HSE06 run on RbTl2Np3O12 (space group R-3m) finished: theoretical minimum direct band gap = 2.32 eV, theoretical energy gap including spin-orbit interaction = 2.00 eV, theoretical lowest direct energy gap with spin–orbit effects = 2.00 eV
r²SCAN run on V2Ga3Al4 (space group C2/m) finished: elastic constant C44 = 88.2 GPa, elastic constant C55 = 34.1 GPa, elastic constant C66 = 83.3 GPa, elastic constant C15 = -27.3 GPa, elastic constant C25 = -3.8 GPa, elastic constant C35 = 12.5 GPa
r²SCAN shifted to the HSE06 gap run on Y2HfSe5 (space group Pnma) finished: refractive index along the a axis at 589 nm = 3.33, refractive index along the b axis at 589 nm = 3.39, n_c(589 nm) = 3.31
r²SCAN+U run on BiFeO3 (space group C2/m) finished: nearest-neighbour bond length d(Fe–O) = 1.93 angstrom, nearest-neighbour bond length d(Bi–O) = 2.18 angstrom
r²SCAN run on ZrNb2P (space group Cmcm) finished: n(Zr 4d) per atom summed over filled states = 3.0, mean energy of the filled zirconium 4d states measured from the Fermi level = -1.75 eV, n(Nb 4d) per atom summed over filled states = 4.3, mean energy of the filled niobium 4d states measured from the Fermi level = -2.03 eV, n(P 3p) per atom summed over filled states = 3.6, mean energy of the filled phosphorus 3p states measured from the Fermi level = -4.56 eV
r²SCAN+rVV10 run on BiSn4Te3 (space group I4/mmm) finished: 6s-projected local density of states at the Fermi level per eV per bismuth atom = 0.046, 6p-projected local density of states at the Fermi level per eV per bismuth atom = 0.88, 5s-projected local density of states at the Fermi level per eV per tin atom = 0.15, 5p-projected local density of states at the Fermi level per eV per tin atom = 0.21, 5s-projected local density of states at the Fermi level per eV per tellurium atom = 0.020, 5p-projected local density of states at the Fermi level per eV per tellurium atom = 0.28
r²SCAN run on Na2Yb2B2TeO10 (space group P2_1/c) finished: elastic constant C44 = 46.3 GPa, elastic constant C55 = 46.6 GPa, elastic constant C66 = 50.5 GPa, elastic constant C15 = -3.3 GPa, elastic constant C25 = 9.0 GPa, elastic constant C35 = -32.9 GPa
r²SCAN+rVV10 run on SrH2Br4 (space group I-42d) finished: E above hull = 50 meV per atom, energy of cohesion = 2.93 eV/atom, calculated density = 3.85 g/cm³
r²SCAN run on FeRuRhGa (space group F-43m) finished: average net Bader charge per Fe atom = 0.69 e, average net Bader charge per Ru atom = -0.52 e, average net Bader charge per Rh atom = -0.68 e, average net Bader charge per Ga atom = 0.51 e
r²SCAN run on BaRhSn2 (space group Cmcm) finished: N(E_F) including spin-orbit coupling = 0.43 per eV per atom
r²SCAN+U run on NiFeO(PO4) (space group Pnma) finished: EFG tensor eigenvalue V_zz for Ni = 4.62 ×10²¹ V/m², EFG asymmetry parameter η at the Ni site = 0.49, magnitude of C_Q(Ni) = 18.1 MHz, highest NQR transition frequency for Ni = 9.40 MHz, EFG tensor eigenvalue V_zz for Fe = -7.77 ×10²¹ V/m², EFG asymmetry parameter η at the Fe site = 0.42
r²SCAN run on LaNi2Si2N (space group I4/mmm) finished: reflectivity at 450 nm = 35 %, reflectivity at 550 nm = 33 %, reflectivity at 633 nm = 34 %, reflectivity at 650 nm = 34 %